Computed values

GGA-PBEsol run on Co-Cu-Ga compound Co₅CuGa₄ (P4/mmm, No. 123) (remark: without LO-TO splitting) finished: ω_max(Γ) = 276 cm-1
PET-OMat-S (machine-learned potential) run on Pd-Zn-In compound Pd₈ZnIn₂ (C2/m, No. 12) (remark: without LO-TO splitting) finished: ω_max(Γ) = 191 cm-1
MACE-MPA-0 (machine-learned potential) run on TiRu₄Ge₃ (titanium ruthenium germanide) (I4/mmm, No. 139) (remark: without LO-TO splitting) finished: ω_max(Γ) = 287 cm-1
PET-OMat-S (machine-learned potential) run on Hf₂Ni₂AlSb (hafnium nickel aluminum antimonide) (I4̄2d, No. 122) (remark: without LO-TO splitting) finished: ω_max(Γ) = 315 cm-1
PET-OMat-S (machine-learned potential) run on KAuCdS₂ (potassium gold cadmium sulfide) (P2/c, No. 13) (remark: without LO-TO splitting) finished: ω_max(Γ) = 324 cm-1
GGA-PBEsol run on Li6NCl3 (P-3m1) (remark: without LO-TO splitting) finished: ω_max(Γ) = 670 cm-1
LDA run on Ag₂TlAsS₄ (I222, No. 23) (remark: without LO-TO splitting) finished: ω_max(Γ) = 386 cm-1
MACE-MPA-0 (machine-learned potential) run on Au3Ga2Al (Pmmn) (remark: without LO-TO splitting) finished: ω_max(Γ) = 283 cm-1
PET-OMat-S (machine-learned potential) run on Ti2NbPd (P4/mmm) (remark: without LO-TO splitting) finished: ω_max(Γ) = 249 cm-1
MACE-MPA-0 (machine-learned potential) run on Nb₂MnSi₂ (niobium manganese silicide) (P4/mbm, No. 127) (remark: not the ground state; without LO-TO splitting) finished: ω_max(Γ) = 413 cm-1
PET-OMat-S (machine-learned potential) run on HfV₂P (hafnium vanadium phosphide) (Cmcm, No. 63) (remark: without LO-TO splitting) finished: ω_max(Γ) = 444 cm-1
MACE-MPA-0 (machine-learned potential) run on Sc₃SbSe₂ (C2/c, No. 15) (remark: without LO-TO splitting) finished: ω_max(Γ) = 215 cm-1